crystal; space group; case; functional; remark; E_form [eV]
RuAgBi₂O₆; R3; neutral interstitial fluorine (Fᵢ), 30-atom supercell, referenced to the pure elements; DFT-PBEsol; doubtful; -1.58